Calculated properties

Crystal & Space group & Theory & rms atomic displacement of palladium per Cartesian direction at 0 K [Å] & rms atomic displacement of phosphorus per Cartesian direction at 0 K [Å] \\
\hline
palladium diphosphide (PdP₂) & C2/c & DFT (r2SCAN) & 0.034 & 0.044 \\